Q: What does rev-vdW-DF2//r²SCAN+rVV10 give for the ligand transfer O* + BF3 → O-BF2* + F*, which hands F to a top Zn atom (originally bonded to 3 O) on ZnO(10-10) (wurtzite, P6_3mc, bare surface) (A = 1.34 nm² per surface cell) (remark: not checked against measurements; a higher saddle may lie on the way)?
A: The intrinsic activation energy (relative to the adsorbed reactant) is 0.46 eV.

Task: estimate the rev-vdW-DF2//r²SCAN+rVV10 result for the reaction AsH2C(CH3)3(g) → AsHC(CH3)3* + H* (dissociative adsorption) at two atoms of one trimer (bare As and bare As) on clean (111)B surface of GaAs with 2×2 reconstruction (lateral cell area of 1.66 nm²) (remark: r2SCAN+rVV10 missed its lab check on barriers).
Answer: activation barrier from the adsorbed state 1.77 eV, ETS relative to separated reactants 1.39 eV, energy barrier of the reverse step 1.76 eV and overall energy barrier (largest rise from any state to a later one) 1.77 eV

Q: What does RPBE//r²SCAN+rVV10 give for the ligand transfer F* + SiHCl(CH3)2 → Cl* + SiHF(CH3)2, which hands Cl to a top Al atom (originally bonded to 5 F) on (11-20) surface of α-AlF3 (A = 1.39 nm² per surface cell) (remark: r2SCAN+rVV10 missed its lab check on barriers; a lower path may exist)?
A: The intrinsic activation energy (relative to the adsorbed reactant) is 0.84 eV, the transition state energy with respect to the separated reactants is 0.70 eV and the backward barrier from the adsorbed product state is 0.48 eV.

Task: estimate the HSE06-D3(BJ)//r²SCAN+rVV10 result for the reaction SiH3Cl(g) → SiH2Cl* + H* (dissociative adsorption) at the two atoms of the upper terrace's last dimer (bare Si and bare Si) on stepped Si(001)-(2×1) with rebonded SB steps, H-terminated except at the reaction site (lateral cell area of 4.73 nm²) (remark: r2SCAN+rVV10 missed its lab check on barriers).
Answer: activation barrier from the adsorbed state 0.26 eV, ETS relative to separated reactants -0.17 eV, energy barrier of the reverse step 2.23 eV and overall energy barrier (largest rise from any state to a later one) 0.26 eV